DFT results

Crystal, Case, Functional, d(Ge–Ge) for the bond to the leaving group [Å], Absolute value of the imaginary frequency [cm^-1], "r(Ge–O, forming) [Å]", Bond angle between the attacking and departing groups [°]
the first transition state in the aqueous cleavage of the Ge-Ge bond of Ge(GeH3)(OH)2-GeH3 (a cluster model of germanium) by water, "4 further explicit waters, in pure water, associative path; at this point: Ge-O forms and 2 H transfers", B3LYP-D4/C-PCM, 2.446, 793, 2.090, 90